DFT results

At the rev-vdW-DF2 on r2SCAN+rVV10 geometries level, one Si atom on a suspended h-BN monolayer with a V_B whose 3 rim atoms are O-substituted (remark: r2SCAN+rVV10 missed the one such barrier measured; bonds of the sheet break open; partly strain, at r2SCAN+rVV10's lattice constant) shows an energy of the penetration transition state with respect to the isolated atom of 1.06 eV and an energy at the highest point of the path through the sheet, relative to an adatom on the pristine sheet of 1.83 eV.

At the r2SCAN+rVV10 level, one B atom on free-standing pristine monolayer 1H-WS2 (remark: r2SCAN+rVV10 missed the one such barrier measured; bonds of the sheet break open) shows an energy of the penetration transition state with respect to the isolated atom of -1.57 eV.

At the r2SCAN+rVV10 level, one Cd atom on free-standing single-layer 1T-PtSe2 with one Pt atom removed (remark: this method missed its lab check; may not be converged) shows a transition-state energy relative to the isolated atom, for passage through the sheet of -0.50 eV, an energy change on moving one Cd atom from the bulk to the transition state for crossing the sheet of 0.82 eV and an energy change from an adatom on the pristine sheet to the transition state for crossing the sheet of -0.22 eV.

According to rev-vdW-DF2 on r2SCAN+rVV10 geometries, one C atom on free-standing graphene with a divacancy rebuilt as three pentagons and three heptagons (remark: r2SCAN+rVV10 missed the one such barrier measured; bonds of the sheet break open; may not be converged; changing places with one of the sheet's atoms may be far easier; partly strain, at r2SCAN+rVV10's lattice constant) has an energy of the penetration transition state with respect to the isolated atom of -3.83 eV and an energy at the highest point of the path through the sheet, relative to an adatom on the pristine sheet of -2.49 eV.

According to RPBE on r2SCAN+rVV10 geometries, one Zr atom on suspended single-layer 1H-MoTe2 with one O substituting for Te on the upper side (remark: the same calculation in r2SCAN+rVV10 missed its lab check) has a transition-state energy relative to the isolated atom, for passage through the sheet of -1.60 eV and an energy change from an adatom on the pristine sheet to the transition state for crossing the sheet of 0.17 eV.

According to HSE06-D3(BJ) on r2SCAN+rVV10 geometries, one F atom on free-standing graphene with a trivacancy (remark: r2SCAN+rVV10 missed the one such barrier measured; partly strain, at r2SCAN+rVV10's lattice constant) has an energy of the penetration transition state with respect to the isolated atom of -4.79 eV, an energy at the through-sheet transition state with respect to half a F2 molecule of -4.04 eV and an energy at the highest point of the path through the sheet, relative to an adatom on the pristine sheet of -3.55 eV.

At the r2SCAN+rVV10 level, one O atom on free-standing monolayer h-BN with a four-atom hole (one B and its three neighbours) (remark: not checked against measurements; roughly relaxed, and needn't be a minimum or a saddle) shows an energy of the atom held in the neck of the largest channel, relative to the free atom of -0.32 eV.